{"formula": "OSeZn2", "sg": "P4/nmm", "xc": "SevenNet-l3i5 (machine-learned potential)", "volume [Å³ per atom]": 15.4}
{"formula": "Co2Pd6Ni", "sg": "Fmmm", "case": "-1.5% biaxial strain in the (001) plane", "xc": "MACE-MPA-0 (machine-learned potential)", "energy relative to the unstrained cell [meV/atom]": 4.452, "mean in-plane stress, positive in tension [GPa]": -3.520}
{"formula": "hafnium sulfide Hf4S", "sg": "Pm-3m", "xc": "DFT-HSE06", "calculated band gap [eV]": 0.00}
{"formula": "Ge3La2Pt2Si", "sg": "Amm2", "case": "ε_[001] = -1.5%, uniaxial", "xc": "PET-OMat-S (machine-learned potential)", "volume [Å³ per atom]": 21.0}
{"formula": "SrCa4MgO6", "sg": "C2/m", "xc": "DFT-PBEsol", "onset of strong absorption (10 per μm) [eV]": 4.223, "reflectance at 589 nm [%]": 11.82, "refractive index at 589 nm": 2.048, "extinction coefficient at 589 nm": 0.000, "refractive index at 193 nm": 2.248, "extinction coefficient at 193 nm": 0.716}
{"formula": "Ca3Mg2Cu2P4", "sg": "P-3m1", "xc": "DFT-PBEsol", "energy of formation [eV per atom]": -0.92}
{"formula": "Al3AsGaSb3", "sg": "P3m1", "xc": "SCAN+rVV10", "energy of formation [eV per atom]": -0.19}
{"formula": "barium lanthanum niobium oxide Ba2LaNbO6", "sg": "C2/m", "case": "applied [010]–[100] shear of +1.5%", "xc": "DFT-HSE06", "mean distance to the nearest neighbour [Å]": 2.171, "shortest distance from Ba to its first shell of neighbours [Å]": 2.690, "longest distance from Ba to its first shell of neighbours [Å]": 2.883}
{"formula": "CuAu-ordered CuGaS2", "sg": "P-4m2", "xc": "r²SCAN+rVV10", "calculated smallest direct gap [eV]": 0.917, "measured": "CuGaS2 (chalcopyrite, I-42d): band gap = 2.38 eV (298 K)"}
{"formula": "AuCu", "sg": "Pm-3m", "case": "+2.4% biaxial strain in the (001) plane", "xc": "DFT (LDA)", "calculated band gap [eV]": 0.00}
{"formula": "ZrIrGa5", "sg": "P4/mmm", "xc": "DFT-PBEsol", "density of states within about 0.2 eV of the Fermi level [states/eV per atom]": 0.373}
{"formula": "Mg2RuH6", "sg": "Fm-3m", "case": "at 6 GPa", "xc": "WC", "mean electron mass [electron masses]": 0.70}
{"formula": "Rb2HgSe2", "sg": "C2/m", "xc": "DFT-HSE06", "volume [Å³ per atom]": 40.7}
{"formula": "TaCu4Al3 intermetallic", "sg": "P4/mmm", "xc": "DFT-r2SCAN", "remark": "doubtful", "volume [Å³ per atom]": 13.3}
{"formula": "HfFeBC", "sg": "P4/nmm", "case": "+1.5% biaxial strain in the (001) plane", "xc": "OFR2", "remark": "not the ground state", "density of states within about 0.2 eV of the Fermi level [states/eV per atom]": 0.288, "spin polarisation near the Fermi level [%]": -40.55, "largest spin moment on one atom [μB]": 1.446}
{"formula": "As3Bi2Ga4In", "sg": "R3m", "xc": "DFT-PBEsol", "volume [Å³ per atom]": 27.3}